Calculated properties

Calculations on Hf3Zr4TiN8 in R-3m with DFT (r2SCAN) yield an orbital-resolved DOS at EF for Hf 5d (eV⁻¹ per Hf atom) of 0.34, an orbital-resolved DOS at EF for Zr 4d (eV⁻¹ per Zr atom) of 0.57, an orbital-resolved DOS at EF for Ti 3d (eV⁻¹ per Ti atom) of 1.15 and an orbital-resolved DOS at EF for N 2p (eV⁻¹ per N atom) of 0.11.

With DFT (r2SCAN), we obtain for NaBa5Pd2 in No. 71 an orbital-resolved DOS at EF for Ba 5d (eV⁻¹ per Ba atom) of 0.82 and an orbital-resolved DOS at EF for Pd 4d (eV⁻¹ per Pd atom) of 0.059.

Calculations on InHf3N2 in P63/mmc with DFT (r2SCAN) yield an orbital-resolved DOS at EF for In 5s (eV⁻¹ per In atom) of 0.018, an orbital-resolved DOS at EF for In 5p (eV⁻¹ per In atom) of 0.099, an orbital-resolved DOS at EF for Hf 5d (eV⁻¹ per Hf atom) of 0.65 and an orbital-resolved DOS at EF for N 2p (eV⁻¹ per N atom) of 0.084.

Calculations on W2RhIr in No. 25 with DFT (r2SCAN) yield an orbital-resolved DOS at EF for W 5d (eV⁻¹ per W atom) of 0.70, an orbital-resolved DOS at EF for Rh 4d (eV⁻¹ per Rh atom) of 0.42 and an orbital-resolved DOS at EF for Ir 5d (eV⁻¹ per Ir atom) of 0.39.

With DFT (r2SCAN), we obtain for Co2Ni3 in No. 139 an orbital-resolved DOS at EF for Co 3d (eV⁻¹ per Co atom) of 0.80 and an orbital-resolved DOS at EF for Ni 3d (eV⁻¹ per Ni atom) of 0.53.

Calculations on BaPt2Bi2 in No. 11 with r2SCAN+rVV10 yield an orbital-resolved DOS at EF for Ba 5d (eV⁻¹ per Ba atom) of 0.44, an orbital-resolved DOS at EF for Pt 5d (eV⁻¹ per Pt atom) of 0.35, an orbital-resolved DOS at EF for Bi 6s (eV⁻¹ per Bi atom) of 0.045 and an orbital-resolved DOS at EF for Bi 6p (eV⁻¹ per Bi atom) of 0.51.

Calculations on Y4TeSeS2 in No. 10 with DFT (r2SCAN) yield an orbital-resolved DOS at EF for Y 4d (eV⁻¹ per Y atom) of 0.51, an orbital-resolved DOS at EF for Te 5s (eV⁻¹ per Te atom) of 0.004, an orbital-resolved DOS at EF for Te 5p (eV⁻¹ per Te atom) of 0.065, an orbital-resolved DOS at EF for Se 4p (eV⁻¹ per Se atom) of 0.049 and an orbital-resolved DOS at EF for S 3p (eV⁻¹ per S atom) of 0.031.

Calculations on Zr2CSb in P63/mmc with DFT (r2SCAN) yield an orbital-resolved DOS at EF for Zr 4d (eV⁻¹ per Zr atom) of 0.60, an orbital-resolved DOS at EF for C 2p (eV⁻¹ per C atom) of 0.099, an orbital-resolved DOS at EF for Sb 5s (eV⁻¹ per Sb atom) of 0.024 and an orbital-resolved DOS at EF for Sb 5p (eV⁻¹ per Sb atom) of 0.59.

Calculations on Zr3Rh4Ge2Si2 in No. 71 with DFT (r2SCAN) yield an orbital-resolved DOS at EF for Zr 4d (eV⁻¹ per Zr atom) of 0.62, an orbital-resolved DOS at EF for Rh 4d (eV⁻¹ per Rh atom) of 0.52, an orbital-resolved DOS at EF for Ge 4s (eV⁻¹ per Ge atom) of 0.011, an orbital-resolved DOS at EF for Ge 4p (eV⁻¹ per Ge atom) of 0.27 and an orbital-resolved DOS at EF for Si 3p (eV⁻¹ per Si atom) of 0.25.

Calculations on Mg2Ag9Al4 in P-3m1 with DFT (r2SCAN) yield an orbital-resolved DOS at EF for Ag 4d (eV⁻¹ per Ag atom) of 0.041 and an orbital-resolved DOS at EF for Al 3p (eV⁻¹ per Al atom) of 0.42.

With DFT (r2SCAN), we obtain for Ag14InBi in No. 123 an orbital-resolved DOS at EF for Ag 4d (eV⁻¹ per Ag atom) of 0.044, an orbital-resolved DOS at EF for In 5s (eV⁻¹ per In atom) of 0.099, an orbital-resolved DOS at EF for In 5p (eV⁻¹ per In atom) of 0.82, an orbital-resolved DOS at EF for Bi 6s (eV⁻¹ per Bi atom) of 0.031 and an orbital-resolved DOS at EF for Bi 6p (eV⁻¹ per Bi atom) of 0.60.

Calculations on VMoC in No. 156 with DFT (r2SCAN) yield an orbital-resolved DOS at EF for V 3d (eV⁻¹ per V atom) of 0.77, an orbital-resolved DOS at EF for Mo 4d (eV⁻¹ per Mo atom) of 0.57 and an orbital-resolved DOS at EF for C 2p (eV⁻¹ per C atom) of 0.049.

With DFT (r2SCAN), we obtain for Ca2ScIr4Ge3 in P-4m2 an orbital-resolved DOS at EF for Ca 3d (eV⁻¹ per Ca atom) of 0.30, an orbital-resolved DOS at EF for Sc 3d (eV⁻¹ per Sc atom) of 0.43, an orbital-resolved DOS at EF for Ir 5d (eV⁻¹ per Ir atom) of 0.31, an orbital-resolved DOS at EF for Ge 4s (eV⁻¹ per Ge atom) of 0.044 and an orbital-resolved DOS at EF for Ge 4p (eV⁻¹ per Ge atom) of 0.26.

Calculations on NbVC in No. 156 with DFT (r2SCAN) yield an orbital-resolved DOS at EF for Nb 4d (eV⁻¹ per Nb atom) of 0.35, an orbital-resolved DOS at EF for V 3d (eV⁻¹ per V atom) of 0.56 and an orbital-resolved DOS at EF for C 2p (eV⁻¹ per C atom) of 0.022.

With r2SCAN+rVV10, we obtain for SrTeSe2 in No. 6 an orbital-resolved DOS at EF for Sr 4d (eV⁻¹ per Sr atom) of 0.036, an orbital-resolved DOS at EF for Te 5s (eV⁻¹ per Te atom) of 0.031, an orbital-resolved DOS at EF for Te 5p (eV⁻¹ per Te atom) of 0.38 and an orbital-resolved DOS at EF for Se 4p (eV⁻¹ per Se atom) of 0.14.

With DFT (r2SCAN), we obtain for LaCoSi2 in Cmcm an orbital-resolved DOS at EF for La 5d (eV⁻¹ per La atom) of 0.45, an orbital-resolved DOS at EF for La 4f (eV⁻¹ per La atom) of 0.066, an orbital-resolved DOS at EF for Co 3d (eV⁻¹ per Co atom) of 0.77 and an orbital-resolved DOS at EF for Si 3p (eV⁻¹ per Si atom) of 0.23.

Calculations on Hf3Zr2In in No. 65 with DFT (r2SCAN) yield an orbital-resolved DOS at EF for Hf 5d (eV⁻¹ per Hf atom) of 1.11, an orbital-resolved DOS at EF for Zr 4d (eV⁻¹ per Zr atom) of 1.07, an orbital-resolved DOS at EF for In 5s (eV⁻¹ per In atom) of 0.014 and an orbital-resolved DOS at EF for In 5p (eV⁻¹ per In atom) of 0.29.

Calculations on Sc3PtIn3Sn2 in No. 189 with DFT (r2SCAN) yield an orbital-resolved DOS at EF for Sc 3d (eV⁻¹ per Sc atom) of 1.19, an orbital-resolved DOS at EF for Pt 5d (eV⁻¹ per Pt atom) of 0.49, an orbital-resolved DOS at EF for In 5s (eV⁻¹ per In atom) of 0.097, an orbital-resolved DOS at EF for In 5p (eV⁻¹ per In atom) of 0.30, an orbital-resolved DOS at EF for Sn 5s (eV⁻¹ per Sn atom) of 0.048 and an orbital-resolved DOS at EF for Sn 5p (eV⁻¹ per Sn atom) of 0.20.

With DFT (r2SCAN), we obtain for Pd5Pt6Au in No. 71 an orbital-resolved DOS at EF for Pd 4d (eV⁻¹ per Pd atom) of 1.50, an orbital-resolved DOS at EF for Pt 5d (eV⁻¹ per Pt atom) of 1.70 and an orbital-resolved DOS at EF for Au 5d (eV⁻¹ per Au atom) of 0.45.

Calculations on Y2Ag3Ga in No. 25 with DFT (r2SCAN) yield an orbital-resolved DOS at EF for Y 4d (eV⁻¹ per Y atom) of 0.79, an orbital-resolved DOS at EF for Ag 4d (eV⁻¹ per Ag atom) of 0.043, an orbital-resolved DOS at EF for Ga 4s (eV⁻¹ per Ga atom) of 0.037 and an orbital-resolved DOS at EF for Ga 4p (eV⁻¹ per Ga atom) of 0.48.

Calculations on Y6As5P in No. 12 with DFT (r2SCAN) yield an orbital-resolved DOS at EF for Y 4d (eV⁻¹ per Y atom) of 0.080, an orbital-resolved DOS at EF for As 4s (eV⁻¹ per As atom) of 0.00, an orbital-resolved DOS at EF for As 4p (eV⁻¹ per As atom) of 0.071 and an orbital-resolved DOS at EF for P 3p (eV⁻¹ per P atom) of 0.059.

Calculations on Mn5GaSe8 in F-43m with DFT (r2SCAN) yield an orbital-resolved DOS at EF for Mn 3d (eV⁻¹ per Mn atom) of 0.27, an orbital-resolved DOS at EF for Ga 4s (eV⁻¹ per Ga atom) of 0.018, an orbital-resolved DOS at EF for Ga 4p (eV⁻¹ per Ga atom) of 0.028 and an orbital-resolved DOS at EF for Se 4p (eV⁻¹ per Se atom) of 0.36.

Calculations on AgSBr3 in No. 2 with r2SCAN+rVV10 yield an orbital-resolved DOS at EF for Ag 4d (eV⁻¹ per Ag atom) of 0.38, an orbital-resolved DOS at EF for S 3p (eV⁻¹ per S atom) of 0.13 and an orbital-resolved DOS at EF for Br 4p (eV⁻¹ per Br atom) of 0.28.

With DFT (r2SCAN), we obtain for MgTi4Se8 in No. 166 an orbital-resolved DOS at EF for Ti 3d (eV⁻¹ per Ti atom) of 1.29 and an orbital-resolved DOS at EF for Se 4p (eV⁻¹ per Se atom) of 0.091.

With DFT (r2SCAN), we obtain for Sc4AlN3 in P63/mmc an orbital-resolved DOS at EF for Sc 3d (eV⁻¹ per Sc atom) of 0.38, an orbital-resolved DOS at EF for Al 3p (eV⁻¹ per Al atom) of 0.30 and an orbital-resolved DOS at EF for N 2p (eV⁻¹ per N atom) of 0.021.

Calculations on Sc2NiZn16 in R3m with DFT (r2SCAN) yield an orbital-resolved DOS at EF for Sc 3d (eV⁻¹ per Sc atom) of 1.22, an orbital-resolved DOS at EF for Ni 3d (eV⁻¹ per Ni atom) of 0.67 and an orbital-resolved DOS at EF for Zn 3d (eV⁻¹ per Zn atom) of 0.008.

Calculations on Sr3Rh3Zn in No. 63 with DFT (r2SCAN) yield an orbital-resolved DOS at EF for Sr 4d (eV⁻¹ per Sr atom) of 0.14, an orbital-resolved DOS at EF for Rh 4d (eV⁻¹ per Rh atom) of 0.73 and an orbital-resolved DOS at EF for Zn 3d (eV⁻¹ per Zn atom) of 0.021.

Calculations on rhombohedral B13C2 with DFT (r2SCAN) yield an orbital-resolved DOS at EF for B 2p (eV⁻¹ per B atom) of 0.22 and an orbital-resolved DOS at EF for C 2p (eV⁻¹ per C atom) of 0.13.

Calculations on NiPt4Zn3 in No. 139 with DFT (r2SCAN) yield an orbital-resolved DOS at EF for Ni 3d (eV⁻¹ per Ni atom) of 0.88, an orbital-resolved DOS at EF for Pt 5d (eV⁻¹ per Pt atom) of 0.24 and an orbital-resolved DOS at EF for Zn 3d (eV⁻¹ per Zn atom) of 0.007.

Calculations on Sr2Cu2Ga3 in No. 12 with DFT (r2SCAN) yield an orbital-resolved DOS at EF for Sr 4d (eV⁻¹ per Sr atom) of 0.43, an orbital-resolved DOS at EF for Cu 3d (eV⁻¹ per Cu atom) of 0.081, an orbital-resolved DOS at EF for Ga 4s (eV⁻¹ per Ga atom) of 0.035 and an orbital-resolved DOS at EF for Ga 4p (eV⁻¹ per Ga atom) of 0.37.

With DFT (r2SCAN), we obtain for YPtZnAl2 in No. 107 an orbital-resolved DOS at EF for Y 4d (eV⁻¹ per Y atom) of 0.78, an orbital-resolved DOS at EF for Pt 5d (eV⁻¹ per Pt atom) of 0.23, an orbital-resolved DOS at EF for Zn 3d (eV⁻¹ per Zn atom) of 0.017 and an orbital-resolved DOS at EF for Al 3p (eV⁻¹ per Al atom) of 0.37.

With DFT (r2SCAN), we obtain for MgAg6Ga2 in No. 12 an orbital-resolved DOS at EF for Ag 4d (eV⁻¹ per Ag atom) of 0.049, an orbital-resolved DOS at EF for Ga 4s (eV⁻¹ per Ga atom) of 0.093 and an orbital-resolved DOS at EF for Ga 4p (eV⁻¹ per Ga atom) of 0.55.